{"formula": "AlGa4Mg2", "sg": "No. 139", "xc": "r²SCAN", "electrons per atom (filled shells, Ga 4s)": 1.2, "band centre from the Fermi level (filled shells, Ga 4s) [eV]": -6.47, "electrons per atom (filled shells, Ga 4p)": 2.4, "band centre from the Fermi level (filled shells, Ga 4p) [eV]": -3.29, "electrons per atom (filled shells, Al 3p)": 2.5, "band centre from the Fermi level (filled shells, Al 3p) [eV]": -3.35}
{"formula": "Br2ClIK4", "sg": "No. 74", "xc": "r2SCAN+rVV10", "energy above hull [meV/atom]": 20, "cohesive energy [eV/atom]": 3.14, "density [g/cm³]": 2.77, "formation energy with spin-orbit coupling [eV/atom]": -1.960}
{"formula": "Ag6O8SeSi", "sg": "No. 141", "xc": "r²SCAN", "interband ε2 (3 eV)": 2.0, "interband ε2 (5 eV)": 2.7}
{"formula": "Sr2Cr3O8", "sg": "P-1", "xc": "HSE", "sizes of the largest moments within atomic spheres (Cr) [μB]": 1.73}
{"formula": "InMnPt2", "sg": "No. 59", "xc": "r²SCAN", "quadrupole coupling size (In) [MHz]": 20.7, "highest NQR line (In) [MHz]": 3.36}
{"formula": "Ca3Fe2O6", "sg": "No. 139", "xc": "r2SCAN+U shifted to the HSE06 gap", "refractive index at 589 nm (across c)": 2.15, "refractive index at 589 nm (along c)": 2.04}
{"formula": "AuCaScTe3", "sg": "No. 11", "xc": "r2SCAN+rVV10", "bulk modulus [GPa]": 46}
{"formula": "BaCuO7Te2", "sg": "No. 40", "xc": "r²SCAN", "mean Bader basin volume (Ba) [Å³]": 23.9, "mean Bader basin volume (Cu) [Å³]": 10.6, "mean Bader basin volume (Te) [Å³]": 12.9, "mean Bader basin volume (O) [Å³]": 13.5}